Simulation summary

Within r2SCAN+rVV10, the reaction Hf-N + H2 → Hf-H + H-N of one molecule with one Hf-N bond in non-crystalline Hf2Si2O5N2 (at one 2.01 Å bond picked for a low transition state, with the attacked Hf bonded to 3 O and 2 N, and the leaving N to 4 Hf at angles of 96°, 103° and 151° to the bond) (remark: barely checked against measurements; a learned potential made the glass; probably about 0.2 eV too low, to judge by coupled cluster on molecules; the search is unsure in glasses with a metal; the attacked bond doesn't fully break) is found to have a saddle-point energy (isolated molecule + pristine glass taken as zero) of 0.49 eV and an E_act with respect to the molecule's most favorable state next to the bond of 0.42 eV.